When a slab model of the (111) surface of Rh (rhodium metal) (thickness ≈ 11 Å, Ir substituted for the outermost Rh) is calculated with PBEsol, the electronic DOS in a window of about ±0.2 eV centered on the Fermi energy is 1.323 states/eV per atom.
We ran revPBE on beta-cobalt (110) (film thickness 8.6 Å) and found that its electronic DOS in a window of about ±0.2 eV centered on the Fermi energy is 1.090 states/eV per atom, its spin polarization around the Fermi energy is -71.27 % and its highest spin magnetic moment among all atomic sites is 1.879 μB.
When the (111) surface of Ta (Im-3m) (10.4 Å film) is calculated with LDA, the electronic DOS in a window of about ±0.2 eV centered on the Fermi energy is 1.098 states/eV per atom.
When Nb (Im-3m) is calculated with LDA, the electronic DOS in a window of about ±0.2 eV centered on the Fermi energy is 1.483 states/eV per atom and the avg. Fermi velocity vF is 5.729 10⁵ m/s.